First-principles data

Compound; Symmetry; Theory; Result
CoO; R-3m; r2SCAN+U; "electron density-of-states effective mass 2.0 m_e; effective density of states in the conduction band at 300 K 7.1e+19 cm^-3; ΔE to next CB (same spin) 0.17 eV; m_h* 2.9 m_e; m*_DOS,h 7.2 m_e; effective density of states for holes at T = 300 K 4.9e+20 cm^-3"
monoclinic GdNpO₅; C2/c, monoclinic; r2SCAN shifted to the HSE06 gap; "n_∞ 2.13; high-frequency dielectric constant ε_∞ 4.54; real part of the complex refractive index at 589 nm 2.22; static electronic birefringence 0.180; Δn at 589 nm 0.190; Abbe number 16"
MgAl2SnO6; R3; HSE06; "calculated minimum direct band gap 5.22 eV; calculated band gap including spin-orbit coupling 5.16 eV; calculated direct band gap with SOC 5.21 eV"
tetragonal AsB₂Nb₅; I4/mcm, tetragonal; r²SCAN; E_f -0.75 eV/atom
orthorhombic K₃Na₂P₃Sn; Cmce, orthorhombic; r2SCAN+rVV10; "shortest Sn–P distance 2.54 angstrom; shortest Na–P distance 2.86 angstrom; shortest K–P distance 3.28 angstrom"
tetragonal MnTi₄; I4/m, tetragonal; r²SCAN; "unscreened plasma frequency 3.21 eV; RMS Fermi velocity 2.42 ×10⁵ m/s; interconnect figure of merit ρλ 12.3 ×10⁻¹⁶ Ω m²; lowest free-carrier plasma energy 2.73 eV; Drude plasma energy (maximum over directions) 3.99 eV; figure of merit ρλ along the optimal transport axis 7.95 ×10⁻¹⁶ Ω m²"
orthorhombic CoFe₅V₆; Immm, orthorhombic; r²SCAN; "elastic modulus c44 103 GPa; elastic modulus c55 68.3 GPa; elastic modulus c66 103 GPa"
CdZn3O4; P3m1; r²SCAN; "m_e* in the ab plane 0.17 m_e; electron effective mass m_e* along the c direction 0.16 m_e"